- Ti4Rh3 [R-3], neutral C_{i}, Rh-rich environment, 28 atoms per supercell: optB86b-vdW (remark: doubtful: it includes the strain energy of another functional's geometry) formation enthalpy -0.20 eV
- Ta7Mo [R-3m], neutral V_{Ta} (next to 3 Mo and 11 Ta), Mo-rich environment, 32 atoms per supercell: GGA-PBEsol formation enthalpy 3.89 eV
- Sc6PtSe2 [P-62m], neutral V_{Sc} (11-fold site), vs. pure elements, 27 atoms/cell: optB88-vdW (remark: doubtful: it includes the strain energy of another functional's geometry) formation enthalpy 0.98 eV
- ordered WSe1.5Te0.5 [Pmm2], neutral Se_{i}, vs. pure elements, 24 atoms/cell: HSE (remark: doubtful: it includes the strain energy of another functional's geometry) formation enthalpy 2.85 eV